Simulation summary

Compound; Space group; System; Theory; Shortest O-Si interatomic distance [angstrom]; Distance of the oxygen atom from its nominal lattice position [angstrom]
NiSi; Pnma; C-O pair (C off-centre on a vacant Ni site and O off-centre on a vacant Ni site), MnP type structure, 96-site supercell, 2.59 Å apart, on lattice sites 3.85 Å apart, sharing 2 host neighbours, C beside 4 Si and 1 Ni, O beside 3 Si; r²SCAN; 1.74; 1.20